Simulation summary

solid In2(OtBu)6, molecular crystal, space group P-1, 1 formula unit per primitive cell, an ordered model of a disordered crystal; rev-vdW-DF2; mean bond length ⟨d(In–O)⟩ 2.087 Å; shortest nonbonded H...H distance between molecules 2.26 Å; minimum intermolecular C–H distance 2.87 Å; shortest nonbonded C...C distance between molecules 3.70 Å